r2SCAN run on AlZn2Sc3 (P4/mmm) (remark: metallic, and in good metals electrons carry most of the heat) finished: bulk over shear modulus = 1.71, longitudinal sound speed = 5.82 km/s, transverse sound speed = 3.34 km/s, mean sound speed = 3.71 km/s, Debye temperature = 415 K, minimum lattice thermal conductivity = 0.99 W/(m K)
r2SCAN run on In2ZnPdRh2Zr3 (Amm2) finished: unscreened plasma energy of free electrons = 3.04 eV, least unscreened plasma energy over polarisations = 2.09 eV, lowest plasmon = 12.93 eV, sunlight absorbed by an opaque piece = 44 %, daylight through a 10 nm film = 18 %, width of hyperbolic range = 0.00 eV
r2SCAN+rVV10 run on C16H14N2O5 (P-1) finished: electron mass (at 10° from [101]) = 4.1 m_e, electron mass (at 20° from [11−1]) = 7.0 m_e, electron mass (at 16° from [1−10]) = 16 m_e
r2SCAN run on Zn2Rh4MnTi (P4/mmm) finished: resistivity times mean free path along worst axis = 22.1 ×10⁻¹⁶ Ω m²